First-principles data

When boron oxide (B2O3) in P3_121, no. 152 (NM calculation) is calculated with r2SCAN+rVV10, the ΔHf is -2.5 eV/atom. Experimentally, B2O3 (hexagonal, P3121) has a formation enthalpy of -1272.8 kJ/mol, or -2.6383 eV/atom (298 K).

We ran r2SCAN meta-GGA on B4Ta5 in P6/mmm, no. 191 (NM calculation) and found that its ΔHf is -0.8 eV/atom.